First-principles data

With r²SCAN, we obtain for missing O atom with 2 H atoms added, near the boundary of amorphous SiO2 on amorphous InGaZnO4 (6.4 Å into the amorphous InGaZnO4 from interface 1) (remark: one site in one model; a nearby site is lower; a lower state of another sort isn't counted; a lower structure may be missing; the passivant doesn't stay bonded at the defect; includes a wider rearrangement of the stack; an unsure charge correction; its depth differs with its charge; not checked against measurements) an interstitial-H binding energy (positive if bound) relative to 2 separate H_i 6.0 Å into amorphous InGaZnO4, Fermi energy at the a-InGaZnO4 VBM of 0.17 eV, a dissociation energy into 2 separate interstitial H atoms 6.0 Å into amorphous InGaZnO4 (positive if bound), Fermi level at midgap in amorphous InGaZnO4 of 0.17 eV and a binding energy relative to 2 separated H interstitials 6.0 Å deep in amorphous InGaZnO4 (positive for binding), with the Fermi level at the a-InGaZnO4 CBM of 0.17 eV.